Computed values

Compound, Case, Functional, Remark, Result
"Ru_4 on TiN(111):NH, with NH in all sites of the next N layer", -, r²SCAN+rVV10, "an idealized termination; this method missed its lab check; reactions weren't searched for, so a lower one may exist", energy of a surface-bond-breaking form relative to the ground-state intact form -2.24 eV
the reaction Ru(cod)(CO)3* + O* → Ru(cyclo[CCH2CH2CHCHCH2CH2CH])(CO)3* + OH* on Ru(0001), "cod: 1,5-cyclooctadiene", RPBE//rev-vdW-DF2, this method puts whole depositions too far uphill; a ligand is bound by another atom than usual, "surface reaction energy ΔE, each adsorbate in its own cell 0.80 eV"